Simulation summary

We ran optB88-vdW//rev-vdW-DF2 on the elementary step MoO2I2* → MoO2I* + I* on Si-covered Mo(110) with 10.7 preadsorbed Si atoms per nm² (slab cell with a surface area of 1.12 nm²) (remark: the same calculation in rev-vdW-DF2 missed its lab check on clean surfaces' barriers; no saddle, and the path may rise further; a reactant or product has no intact minimum) and found that its peak energy of the proposed reaction pathway with respect to the gaseous reactant is -3.09 eV.
When Ni on Zr's site in monoclinic ZrO2 (space group P21/c) (charge +1, spin 1/2, about C1 symmetry, nucleus: O with 1 Ni at 1.87 Å and 3 Zr at 2.19 to 2.32 Å, 3.8 Å from the atom with the most spin) is calculated with DD-PBE0 on HSE06 geometries (remark: a lower, rearranged state exists), the a_iso(¹⁷O) is 5.51 MHz, the ¹⁷O dipolar hyperfine coupling T (A∥ = a_iso + 2T) is 2.49 MHz, the ¹⁷O CQ is -7.45 MHz and the spin density integrated over the atom's Voronoi cell is -0.015 electrons.
We ran GGA-PBEsol on the band of the Si-O stretch of OH bonded to Si (mixed with the bend of OH bonded to Si; motion of the slab's own bonds; the lower in wavenumber of 2 such; 3 modes per cell) at the reacting site after the step O-MoOCl3* + H → O-MoOCl2* + HCl (earlier: MoOCl4 binds at O-H and loses Cl as HCl) on α-cristobalite SiO2(101) surface with 4.9 single silanol groups per nm² (1.6 nm² per periodic cell) (remark: the product may have lower forms) and found that its average length of the stretching bonds is 1.639 Å.
We ran DD-RSH-CAM on Ag at the Y position in rhombohedral YOF and found that its distance between Ag and its nearest neighbor O in the +2 charge state is 1.91 Å, its off-centre displacement of the Ag atom at charge +2 is 0.96 Å, its distance between Ag and its nearest neighbor O in the 0 charge state is 2.09 Å, its off-centre displacement of the Ag atom at charge 0 is 0.54 Å, its distance between Ag and its nearest neighbor O in the -1 charge state is 2.09 Å and its off-centre displacement of the Ag atom at charge -1 is 0.23 Å.